Calculations on Sr8Cr3N8 in C2/m, #12 with DFT-r2SCAN yield an occupation n_3d per Cr atom of 4.6, an occupied Cr 3d band centre relative to the VBM of -3.43 eV, an occupation n_2p per N atom of 4.4 and an occupied N 2p band centre relative to the VBM of -3.84 eV.
Calculations on ordered Ge0.5Si0.5 in C2/m, #12 with DFT-r2SCAN yield an occupation n_4s per Ge atom of 1.3, an occupied Ge 4s band centre relative to the VBM of -8.98 eV, an occupation n_4p per Ge atom of 2.8, an occupied Ge 4p band centre relative to the VBM of -3.33 eV, an occupation n_3p per Si atom of 2.7 and an occupied Si 3p band centre relative to the VBM of -3.55 eV.
Calculations on Pb2CdNpO6 in P21/c, #14 with r²SCAN+U yield an occupation n_6d per Np atom of 1.7, an occupied Np 6d band centre relative to the VBM of -3.79 eV, an occupation n_5f per Np atom of 3.6, an occupied Np 5f band centre relative to the VBM of -1.50 eV, an occupation n_2p per O atom of 4.8 and an occupied O 2p band centre relative to the VBM of -2.24 eV.
Calculations on HfNb2Au6 in R-3m, #166 with DFT-r2SCAN yield an occupation n_5d per Hf atom of 3.1, an occupied Hf 5d band center relative to the Fermi level of -2.88 eV, an occupation n_4d per Nb atom of 4.4, an occupied Nb 4d band center relative to the Fermi level of -2.47 eV, an occupation n_5d per Au atom of 9.6 and an occupied Au 5d band center relative to the Fermi level of -5.25 eV.